{"compound": "hexagonal zirconium diboride", "space_group": "P6/mmm", "system": "AlB2-type phase, under pure shear stress on (0001) along [2-1-10]", "method": "r²SCAN", "remark": "past the first instability in r2SCAN", "smallest zirconium–boron separation at maximum stress between atoms that were neighbours at zero strain [Å]": 2.4, "largest separation of initially neighbouring zirconium and boron atoms at the highest stress reached [Å]": 2.98, "smallest boron–boron separation at maximum stress between atoms that were neighbours at zero strain [Å]": 1.81, "largest separation of initially neighboring boron atoms at the highest stress reached [Å]": 1.82}